Ni2AuCuSn4 [P-3m1] / GGA-PBEsol / formation energy from the elements: -0.24 eV atom⁻¹
Bi<sub>2</sub>S<sub>2</sub>Se [Immm, #71] / SevenNet-0 (machine-learned potential) / formation energy from the elements: -0.33 eV atom⁻¹
Sr6TiO8 [Fm-3m] / r²SCAN / formation energy from the elements: -3.11 eV atom⁻¹
CaNb<sub>2</sub>O<sub>8</sub>Ta [Cm, #8] / GGA-PBEsol / formation energy from the elements: -2.81 eV atom⁻¹
TaZn<sub>4</sub>Zr<sub>5</sub> [P4/mmm, #123] / r²SCAN / formation energy from the elements: -0.22 eV atom⁻¹
Al<sub>3</sub>InLa<sub>4</sub>Se<sub>8</sub> [Cm, #8] / HSE / formation energy from the elements: -1.56 eV atom⁻¹
F<sub>4</sub>O<sub>2</sub>OsRb<sub>2</sub> [C2/m, #12] / HSE / formation energy from the elements: -2.04 eV atom⁻¹
Au<sub>3</sub>In<sub>2</sub>Pt [C2/m, #12] / OFR2 (remark: doubtful: it includes the strain energy of another functional's geometry) / formation energy from the elements: -0.23 eV atom⁻¹
AsClSe [P2<sub>1</sub>/m, #11] / MACE-MPA-0+D3(BJ) (machine-learned potential) / formation energy from the elements: -0.46 eV atom⁻¹
La2Yb2Se5S [Cm] / MACE-MPA-0 (machine-learned potential) (remark: doubtful: it relaxed to a cell whose proportions differ from the given one's by over 8%) / formation energy from the elements: -1.76 eV atom⁻¹
Co<sub>5</sub>Ta<sub>4</sub> [I4/mmm, #139] / r²SCAN (remark: doubtful: it includes the strain energy of another functional's geometry) / formation energy from the elements: -0.03 eV atom⁻¹
AlPb<sub>2</sub>Zr<sub>5</sub> [I4/mcm, #140] / r2SCAN+rVV10 (remark: doubtful: it includes the strain energy of another functional's geometry) / formation energy from the elements: -0.47 eV atom⁻¹
UTcC2 [Pnma] / optPBE-vdW (remark: doubtful: it includes the strain energy of another functional's geometry) / formation energy from the elements: -0.31 eV atom⁻¹
CS<sub>3</sub>Sc<sub>4</sub> [I4/mmm, #139] / HSE / formation energy from the elements: -1.75 eV atom⁻¹
Au<sub>3</sub>CoNi<sub>2</sub>Sn<sub>6</sub> [C2/m, #12] / r2SCAN+rVV10 (remark: doubtful: it includes the strain energy of another functional's geometry) / formation energy from the elements: -0.17 eV atom⁻¹
BaSrRh6Zn4 [P6/mmm] / PET-OMat-S (machine-learned potential) / formation energy from the elements: -0.31 eV atom⁻¹
FNiO<sub>2</sub> [C222<sub>1</sub>, #20] / GGA-PBEsol / formation energy from the elements: -0.76 eV atom⁻¹
YSeO3F [P21/m] / SevenNet-0 (machine-learned potential) / formation energy from the elements: -2.42 eV atom⁻¹
MoS<sub>3</sub>TeW [Pm, #6] / r2SCAN+rVV10 (remark: doubtful: it includes the strain energy of another functional's geometry) / formation energy from the elements: -0.77 eV atom⁻¹
Al<sub>3</sub>As<sub>4</sub>Cd<sub>4</sub>GaS<sub>4</sub> [R3m, #160] / HSE / formation energy from the elements: -0.71 eV atom⁻¹
ZrNbFe2P2 [Pmn21] / MACE-MPA-0 (machine-learned potential) / formation energy from the elements: -0.97 eV atom⁻¹
CoPt2Si3 [P21/m] / BEEF-vdW / formation energy from the elements: -0.50 eV atom⁻¹
FeGaMn<sub>2</sub> [Fm-3m, #225] / LDA (remark: doubtful: it includes the strain energy of another functional's geometry) / formation energy from the elements: -0.02 eV atom⁻¹
NdScO3 [Pnma] / GGA-PBEsol / formation energy from the elements: -3.53 eV atom⁻¹